Computed values

| compound | symmetry | case | measured | theory | remark | result |
|---|---|---|---|---|---|---|
| Heusler HfPd₂Sn | - | under biaxial strain of +1.6% in the (001) plane | - | HSE06 | - | frequency of the lowest Γ-point optical mode (negative values denote imaginary frequencies) 93.70 1/cm |
| BaMg₅P₄ | P3̄m1 | - | - | r2SCAN | - | hole effective mass (harmonic mean over directions) 0.348 mₑ |
| Pb₂SBr₂ | R3̄m | - | - | LDA | - | frequency of the lowest Γ-point optical mode (negative values denote imaginary frequencies) 46.35 1/cm |
| ZrTi₂Cu | P4/mmm | - | - | r2SCAN+rVV10 | - | ΔHf -0.01 eV/atom |
| Cs₂NaInI₄ | P2/m | - | - | PBEsol | - | calculated direct gap Eg,dir 2.723 eV |
| In2GaAs3 | Imm2 | - | - | vdW-DF3-opt2 | - | volume per atom 26.7 Å3/atom |
| MgZn₅Te₆ | P3m1 | - | - | HSE06 | - | calculated direct gap Eg,dir 2.255 eV |
| Ru₂B₃ | P6₃/mmc | - | - | PBEsol | - | N(E) within ~0.2 eV of EF 0.187 states/eV per atom |
| Ru₂O₃ | R3̄c | - | - | GFN1-xTB (tight binding) | without LO-TO splitting | highest Γ-point phonon frequency 437 1/cm |
| Mg₂Hg₂SSeTe₂ | Cmm2 | keeping the Cd₂Hg₂SSeTe₂ lattice | - | r2SCAN | - | mean nearest-neighbour distance 2.647 Å; Mg-site bond length averaged over the 4 nearest neighbours 2.694 Å |
| PdSiS₃ | C2/m | ε_[010] = -2.25%, uniaxial | - | r2SCAN+rVV10 | without LO-TO splitting | highest Γ-point phonon frequency 583 1/cm |
| KAlO2 | P63/mmc | - | KAlO2 (cubic, Fd-3m): refractive index 1.603 (single crystal, at 589 nm) | r2SCAN+D3(BJ)-ATM | - | frequency of the lowest Γ-point optical mode (negative values denote imaginary frequencies) 97.84 1/cm; direction-averaged optical dielectric constant 3.051; directionally averaged long-wavelength refractive index 1.747; optical birefringence (extraordinary minus ordinary) 0.019 |